First-principles data

a (401)-oriented FeNF2 surface in C2/m (top layer F, then Fe, from the bulk band edges) was studied in r2SCAN+U+rVV10, where its ionization potential equals 6.6 eV.